Simulation summary

compound	case	method	mean travel of the anions relative to the cations [Å]	effective charge of an anion over its travel [e]
polar o-HfO2 co-doped on the cation sublattice with Ca (6.25%) and Mo (6.25%)	stress-free, one quasi-random Hf28Ca2Mo2O64 cell, uniform polarization reversal with oxygen crossing the cation planes, through Pbcm	r²SCAN+rVV10	0.699	-2.02
Sc/F co-substituted polar orthorhombic ZrO2, Sc at 12.5% of the cation sublattice and F at 6.25% of the anion sublattice	stress-free, one quasi-random Zr28Sc4O60F4 cell, uniform polarization reversal through the tetragonal structure	r²SCAN+rVV10	0.565	-1.83